* C11b Ti2Pd, -2.25% [100] uniaxial strain, lateral dimensions fixed: HSE06 softest optical mode frequency at q = 0 (negative if unstable) 156.8 1/cm
* RaAlInTe4 (I222), +2.4% axial strain in the [100] direction: HSE06 calculated Eg 2.03 eV